First-principles data

ScTaRu (space group Cmcm) by DFT (r2SCAN) => maximum ρλ over the transport axes 20.9 ×10⁻¹⁶ Ω m²
NdRhGe₂ (space group Cmcm) by DFT (r2SCAN) => energy width ΔE of the hyperbolic window 0.00 eV, avg. Im ε_inter for λ from 800 to 2500 nm 22
MgMnP2O7 (space group P21/c) by r²SCAN+U => elastic constant C46 -18.7 GPa
Zr₂Co₂Si (space group Cmmm) by DFT (r2SCAN) => shear modulus G 56.2 GPa, modulus of elasticity 146 GPa, Poisson's coefficient ν 0.30, theoretical density 6.81 g/cc, bulk modulus 119 GPa, elastic anisotropy (universal index) 1.0
Sr₂Ca₂Ag₁₅ (space group R-3m) by DFT (r2SCAN) => CIE 1976 lightness 90, a* value -1, b* (CIELAB color) 9, C* 9
Mg₄RhPtIn₂ (space group P-6m2) by DFT (r2SCAN) (remark: metallic, and in good metals electrons carry most of the heat) => bulk modulus divided by modulus of rigidity 3.03, speed of longitudinal sound waves 4.31 km/s, vt 2.06 km/s, average acoustic velocity 2.32 km/s, Debye temperature (ΘD) 257 K, minimum lattice thermal conductivity κ_min 0.65 W/(m·K)
NbFePt₃ (space group C2/c) by r²SCAN with spin–orbit coupling => MAE/V 0.26 MJ/m³, MCA energy 0.12 meV per magnetic atom, μ₀H_K 1.3 T, hardness parameter κ 1.17, BH_max limit 47 kJ/m³, spin-only saturation magnetization μ₀M_s 0.49 T
Cs₂KUF₈ (space group I-4m2) by r²SCAN+U => Bader volume averaged over Cs sites 34.4 Å3, Bader volume averaged over K sites 21.2 Å3, Bader volume averaged over U sites 14.6 Å3, Bader volume averaged over F sites 15.9 Å3
LaIrPdSn₂ (space group P2₁/m) by DFT (r2SCAN) => small-sphere absorption in water over the 400–700 nm range 23 μm²/μm³, small-sphere absorption in water over the 700–1350 nm range 6.7 μm²/μm³
Cs₃PO₄ (space group Pnma) by DFT (r2SCAN) => computed Eg^dir 4.26 eV
C₁₀H₈O₂ (space group P2₁) by r²SCAN+rVV10 => elastic constant C11 15.4 GPa, elastic constant C12 6.7 GPa, elastic constant C13 12.1 GPa, elastic constant C22 35.2 GPa, elastic constant C23 8.4 GPa, elastic constant C33 18.2 GPa
Ba₂AgGe (space group P2₁/m) by DFT (r2SCAN) => germanium 4p occupation number per atom 4.0, EF-referenced center of mass of the occupied Ge 4p partial DOS -1.33 eV
V₂InC (space group P6₃/mmc) by DFT (r2SCAN) => CIE 1976 lightness 78, a* value 1, b* (CIELAB color) 2, C* 2
TaMo3Ga2C2 (space group P3m1) by DFT (r2SCAN) => mean net atomic charge of Ta from Bader analysis 1.34 e, mean net atomic charge of Mo from Bader analysis 0.87 e, mean net atomic charge of Ga from Bader analysis -0.36 e, mean net atomic charge of C from Bader analysis -1.61 e
Tl3ReClF6 (space group P4/mbm) by hybrid DFT (HSE06) => computed Eg^dir 3.56 eV
Rb₅Ti₂F₁₂ (space group P1) by r²SCAN+U => fully spin-polarised energy range at the top of the valence band 4.47 eV, opposite-spin CBM relative to the overall CBM 0.00 eV